Calculated properties

methylated amorphous SiO2 (a model of SiOCH), with 2.8 Si-CH3 and 1.4 OH per nm², reaction Ru(tmm)(CO)3 → Ru(tmm)(CO)2* + CO (Ru(tmm)(CO)3 = tricarbonyl(trimethylenemethane)ruthenium) at a full inhibitor layer of butyl(dimethylamino)dimethylsilane (bound by SiMe2(nBu)(NMe2) + H* → SiC6H15* + C2H7N; 0.7 per nm²), 1.45 nm² cell by r2SCAN+rVV10 (remark: not checked against measurements; from a constrained structure, not a true saddle; one patch of a glass that a learned potential made; the slab may have a lower form) => transition-state level, with the zero of energy at the separated reactants 1.39 eV, surface reaction barrier starting from the adsorbed state 2.03 eV, TS energy on the inhibited surface relative to that on the uninhibited surface, each at its best site 0.19 eV
amorphous Si3N4 film surface with NH2 and NH site densities of 4.3 and 4.3 nm⁻², respectively, reaction Mo(CO)6 → Mo(CO)5* + CO at a full inhibitor layer of butanoic acid (bound by nPrCOOH + NH2* → C4H7O2* + NH3; 4.3 per nm²), cell footprint 1.16 nm² by r2SCAN+rVV10 (remark: not checked against measurements; its edge-sharing tetrahedra may be unusually reactive; one patch of a glass that a learned potential made; the slab has a lower form) => transition-state level, with the zero of energy at the separated reactants 1.90 eV, surface reaction barrier starting from the adsorbed state 2.41 eV, TS energy on the inhibited surface relative to that on the uninhibited surface, each at its best site 1.36 eV, E(adsorbed products) − E(separated reactants) 1.87 eV, reaction energy between isolated reactants and isolated products 1.62 eV
bare Ru(0001), reaction HfCp(NMe2)3 → C11H22HfN3* + H* (by C-H scission; HfCp(NMe2)3 = (cyclopentadienyl)tris(dimethylamido)hafnium) at a full inhibitor layer of butanethiol (bound by BuSH → C4H9S* + ½ H2; 5.7 per nm²), 1.57 nm² cell by rev-vdW-DF2//r2SCAN+rVV10 (remark: not checked against measurements; a surface atom is drawn up, over an unknown barrier; from a constrained structure, not a true saddle; the inhibitors move aside, over an unknown barrier) => transition-state level, with the zero of energy at the separated reactants 5.76 eV, surface reaction barrier starting from the adsorbed state 6.35 eV, TS energy on the inhibited surface relative to that on the uninhibited surface, each at its best site 8.09 eV